L12 VRh$_{3}$, sodium replacing vanadium, sublattice concentration 1/8; PBEsol; density of states within about 0.4 eV of the Fermi level: 0.799 states/eV per atom
Pt$_{3}$Ag$_{7}$ [Pmm2, no. 25]; PBEsol; volume: 16 Å³/atom
ordered SrPd$_{2}$Ge$_{1.5}$Si$_{0.5}$ [P$\bar{4}$m2, no. 115]; HSE06; density of states within about 0.4 eV of the Fermi level: 0.413 states/eV per atom
ordered In$_{0.625}$Ga$_{0.375}$P$_{0.5}$As$_{0.5}$ [P3m1, no. 156]; WC; calculated gap between filled and empty levels: 0.020 eV
Sr$_{2}$In$_{2}$Al [C2/m, no. 12], neutral strontium self-interstitial, periodic cell with 30 atoms; SOGGA11; density of states within about 0.4 eV of the Fermi level: 0.389 states/eV per atom
Ba$_{2}$SrPd$_{9}$ [C2/m, no. 12], neutral strontium self-interstitial, 36-site supercell, all Δμ = 0 relative to the elemental phases; PBEsol (remark: doubtful: it relaxed to a cell whose proportions differ from the given one's by over 8%); formation energy: 1.1 eV
Sc3Ir2Ga4 [C2/m], (001) surface, 13.9 Å film; PBEsol; surface energy: 1.5 J/m2
(10$\bar{1}$0) LaRhIn surface [P$\bar{6}$2m, no. 189], 13.1-Å-thick slab; r2SCAN+D3(BJ); work function: 2.8 eV
NiAu [P4/nmm], (001) surface, 13.9 Å film; PBEsol (remark: doubtful); magnetocrystalline anisotropy (positive for an easy axis): 0.177 meV/atom; magnetocrystalline anisotropy per area of the film (positive for an easy axis): 2.865 mJ/m²
K$_{4}$SrCd$_{3}$Bi$_{4}$ [I$\bar{4}$2m, no. 121]; PET-OMAD-S (machine-learned potential); volume: 35 Å³/atom
NaRhSe$_{2}$ [R3m, no. 160], chlorine replacing selenium (site 1 of 2), 7.14% Cl substitution; r2SCAN; calculated widest gap near the Fermi level: 0.750 eV; calculated gap between filled and empty levels: 0.000 eV
ordered Mg$_{0.5}$Cd$_{0.5}$S$_{0.75}$Se$_{0.25}$ [Cm, no. 8]; PBEsol+D3(BJ); electron effective mass: 0.18 m_e
K$_{3}$Cl$_{2}$I [P$\bar{3}$m1, no. 164]; rVV10; electron effective mass: 0.40 m_e
SiCO4 [P1]; WC (remark: doubtful: it includes the strain energy of another functional's geometry); energy of mixing from SiO2 and CO2 in the P1 structure: 27.70 meV/atom
(100) ordered AlP$_{0.25}$As$_{0.5}$Sb$_{0.25}$ surface [I$\bar{4}$2m, no. 121], 5.7-Å-thick slab; PBEsol; calculated smallest direct gap: 0.469 eV
(001) Ti$_{2}$Sn surface [Cmcm, no. 63], 8.9-Å-thick slab; HSE06; density of states within about 0.2 eV of the Fermi level: 0.800 states/eV per atom